Computed values

According to r2SCAN meta-GGA, a (1 1 0)-oriented SnCu$_2$SeS$_2$ surface (space group Cmc2$_1$, #36) (top layer SnSe, then CuS) has an electron work function of 5.06 eV.
According to r2SCAN+rVV10, a (1 1 $\bar{1}$)-oriented Ga$_2$Cu$_2$Te$_3$Se surface (space group C2, #5) (top layer CuGaTeSe, then GaTe, from the bulk band edges) has a conduction band minimum below the vacuum level of 4.19 eV.
According to r2SCAN with HSE06 band edges, Zn vacancy in Zn2SeS (space group P-4m2) (in the growth that favours it most) has a midgap formation energy of 1.17 eV.
At the r2SCAN with HSE06 band edges level, C on N's site in Li8N2Te (space group I41md) shows an E$_{ZPL}$ (hole capture, initial charge -1) of 1.96 eV, a relaxation energy E$_{rel}$ (hole capture, initial charge -1) of 0.56 eV, an avg. phonon energy (h⁺ capture at q = -1) of 66 meV, a S (Huang–Rhys, lower bound) for h⁺ capture at q = -1 of 8.6, a classical hole capture barrier (q = -1) of 0.86 eV and a free-to-bound emission peak (radiative hole capture, initial q = -1) of 1.39 eV.